Q: What does hybrid DFT (HSE06) give for the point defect Sn<sub>Al</sub> in SrGaAlS<sub>4</sub> in P4/nbm (1 out of 4)?
A: The theoretical largest gap near E<sub>F</sub> is 2.449 eV, the theoretical HOMO-LUMO gap is 0.925 eV, the total spin magnetic moment of the cell is 1 Bohr magnetons and the maximum spin magnetic moment on a single atom is 0.213 Bohr magnetons.